Computed values

[r²SCAN] zinc-blende Si0.5Ge0.5, oxygen–oxygen defect pair (O_i–O_i), an ordered alloy, charge 0, Cs symmetry, local vibrational mode: the 7th highest of 7, in a phonon gap: angular deviation from ⟨100⟩ of the motion of one atom of the defect's oxygen pair = 24 degrees